r2SCAN meta-GGA gives the H-Au pair (H(i)–Au(Si)) in diamond cubic Si (charge -1, C1 but nearly Cs symmetry, atom: the defect's H, with 1 Au as neighbours) an on-site IFC along the stiffest principal axis (rest of the lattice fixed) of 13.6 eV/Å², an intermediate principal value of the onsite force-constant tensor Φii (all other atoms clamped) of 0.80 eV/Å², a self-force constant along the softest principal axis with the rest of the lattice frozen of 0.78 eV/Å² and a harmonic zero-point energy difference (H minus D) of 51 meV.
r2SCAN meta-GGA predicts that the O-Ga pair (O(i)–Ga(Al)) in alpha-Al2O3 (R-3c) (charge 0, C1 symmetry, atom: the defect's O, with 1 O and 2 Al as neighbours) has an on-site IFC along the stiffest principal axis (rest of the lattice fixed) of 34.3 eV/Å², an intermediate principal value of the onsite force-constant tensor Φii (all other atoms clamped) of 17.2 eV/Å² and a self-force constant along the softest principal axis with the rest of the lattice frozen of 10.9 eV/Å².
r2SCAN meta-GGA predicts that the C-P pair (C(i)–P(Si)) in 4H-SiC (4H polytype, charge +1, Cs symmetry, atom: the defect's P, with 4 C as neighbours) (remark: the ground state's spin is unsure) has an on-site IFC along the stiffest principal axis (rest of the lattice fixed) of 42.1 eV/Å², an intermediate principal value of the onsite force-constant tensor Φii (all other atoms clamped) of 32.0 eV/Å² and a self-force constant along the softest principal axis with the rest of the lattice frozen of 27.1 eV/Å².
r2SCAN meta-GGA gives N on O's site next to interstitial H in β-Ga2O3 (C2/m) (charge 0, at a 3-fold site of O, Cs symmetry, atom: the defect's H, with 1 N as neighbours) an on-site IFC along the stiffest principal axis (rest of the lattice fixed) of 35.7 eV/Å², an intermediate principal value of the onsite force-constant tensor Φii (all other atoms clamped) of 5.32 eV/Å², a self-force constant along the softest principal axis with the rest of the lattice frozen of 5.06 eV/Å² and a harmonic zero-point energy difference (H minus D) of 97 meV.
r2SCAN meta-GGA predicts that the H-F pair (H(i)–F(i)) in ZnGaInO4 (P2/m) (Ga and Zn ordered in rows, charge 0, C1 symmetry, atom: the defect's F, with 1 Ga, 1 H, 2 Zn and 3 O as neighbours) has an on-site IFC along the stiffest principal axis (rest of the lattice fixed) of 21.0 eV/Å², an intermediate principal value of the onsite force-constant tensor Φii (all other atoms clamped) of 16.2 eV/Å² and a self-force constant along the softest principal axis with the rest of the lattice frozen of 1.23 eV/Å².
r2SCAN meta-GGA predicts that the H-H pair (H(i)–H(i)) in A-La2O3 (charge +2, at a 4-fold site of O, C1 but nearly Cs symmetry, atom: one of the defect's two H, with 1 O and 3 La as neighbours) has an on-site IFC along the stiffest principal axis (rest of the lattice fixed) of 33.8 eV/Å², an intermediate principal value of the onsite force-constant tensor Φii (all other atoms clamped) of 5.24 eV/Å², a self-force constant along the softest principal axis with the rest of the lattice frozen of 3.53 eV/Å² and a harmonic zero-point energy difference (H minus D) of 92 meV.
r2SCAN meta-GGA gives the vacancy-Si pair (V(Y)–Si(Y)) in bixbyite Y2O3 (charge -2, C1 symmetry, atom: the defect's Si, with 4 O as neighbours) an on-site IFC along the stiffest principal axis (rest of the lattice fixed) of 42.6 eV/Å², an intermediate principal value of the onsite force-constant tensor Φii (all other atoms clamped) of 34.0 eV/Å² and a self-force constant along the softest principal axis with the rest of the lattice frozen of 31.7 eV/Å².
r2SCAN meta-GGA gives the O-Si pair (O(i)–Si(Hf)) in baddeleyite-type HfO2 (charge 0, at a 4-fold site of O, C1 symmetry, atom: the defect's O, with 1 O, 1 Si and 2 Hf as neighbours) an on-site IFC along the stiffest principal axis (rest of the lattice fixed) of 32.3 eV/Å², an intermediate principal value of the onsite force-constant tensor Φii (all other atoms clamped) of 14.7 eV/Å² and a self-force constant along the softest principal axis with the rest of the lattice frozen of 4.34 eV/Å².
r2SCAN meta-GGA gives the vacancy-C pair (V(Si)–C(Si)) in alpha-quartz SiO2 (charge 0, C1 symmetry, atom: the defect's O, with 2 O as neighbours) (remark: may depend on the cell's size and k-points) an on-site IFC along the stiffest principal axis (rest of the lattice fixed) of 28.0 eV/Å², an intermediate principal value of the onsite force-constant tensor Φii (all other atoms clamped) of 16.8 eV/Å² and a self-force constant along the softest principal axis with the rest of the lattice frozen of 5.68 eV/Å².
r2SCAN meta-GGA gives the Si-N pair (Si(Ge)–N(Ge)) in diamond-cubic Ge (Fd-3m) (at the measured lattice, charge 0, Cs symmetry, atom: the defect's Si, with 1 N and 3 Ge as neighbours) an on-site IFC along the stiffest principal axis (rest of the lattice fixed) of 17.9 eV/Å², an intermediate principal value of the onsite force-constant tensor Φii (all other atoms clamped) of 11.8 eV/Å² and a self-force constant along the softest principal axis with the rest of the lattice frozen of 11.1 eV/Å².
r2SCAN meta-GGA predicts that the Mg-C pair (Mg(Si)–C(Si)) in beta-Si3N4 (charge -1, C1 symmetry, atom: the defect's C, with 3 N as neighbours) (remark: further local modes may be missing) has an on-site IFC along the stiffest principal axis (rest of the lattice fixed) of 63.3 eV/Å², an intermediate principal value of the onsite force-constant tensor Φii (all other atoms clamped) of 45.7 eV/Å² and a self-force constant along the softest principal axis with the rest of the lattice frozen of 17.8 eV/Å².
r2SCAN meta-GGA predicts that Sn on Zn's site next to interstitial H in wurtzite ZnO (P63mc) (charge +1, Cs symmetry, atom: the defect's H, with 1 O as neighbours) has an on-site IFC along the stiffest principal axis (rest of the lattice fixed) of 44.2 eV/Å², an intermediate principal value of the onsite force-constant tensor Φii (all other atoms clamped) of 2.90 eV/Å², a self-force constant along the softest principal axis with the rest of the lattice frozen of 2.43 eV/Å² and a harmonic zero-point energy difference (H minus D) of 91 meV.